1. Zr3NiIr2Zn2Al (space group Amm2): r²SCAN bare conduction-electron plasma energy Ep 3.65 eV, lowest of the three principal unscreened plasma energies 2.57 eV, position of the lowest plasmon resonance 16.30 eV, total solar absorptance of an opaque surface 40 %, visible light transmission (VLT) through a 10 nm film 18 %, spectral extent of optical hyperbolicity 0.00 eV
2. Ni2V4O9 (space group Cc): r2SCAN+U enthalpy of formation -2.14 eV/atom
3. NaSrZnF6 (space group P312): r²SCAN enthalpy of formation -2.90 eV/atom
4. YZn4 (space group I4/mmm): r²SCAN mean atoms-in-molecules (AIM) charge on Y 1.71 e, mean atoms-in-molecules (AIM) charge on Zn -0.43 e